Simulation summary

Formula; System; Functional; Remark; Stable charge state q at E_F = E_V (amorphous InGaZnO4) [e]; Stable charge state at the CBM of amorphous InGaZnO4 [e]
defect complex V_O + 2 H near the heterointerface of an amorphous Al2O3 film on amorphous InGaZnO4; 6.6 Å into the amorphous InGaZnO4 from interface 2; HISS; "one site in one model; shallow levels aren't counted; the passivant doesn't stay bonded at the defect; a nearby site is lower; a lower state of another sort isn't counted; includes a wider rearrangement of the stack"; 4; 2
N-decorated O vacancy near the interface of amorphous SiO2 on amorphous InGaZnO4; 1.6 Å into the amorphous SiO2 from interface 1; r2SCAN; "one site in one model; shallow levels aren't counted"; 0.00; -1
oxygen vacancy near the a-HfO2/a-InGaZnO4 interface; 1.4 Å into the amorphous InGaZnO4 from interface 1, at a site bonded to 1 Ga + 2 Zn; TASK; "one site in one model; shallow levels aren't counted; includes a wider rearrangement of the stack; the carrier is trapped on other atoms nearby; a lower structure may be missing"; 2; 0.00